Task: estimate the LDA result for WMoTa4C2N4 [Cm] (remark: doubtful: it includes the strain energy of another functional's geometry).
Answer: energy of mixing from Ta2WCN2 and Ta2MoCN2 in the Amm2 structure -0.351 meV/atom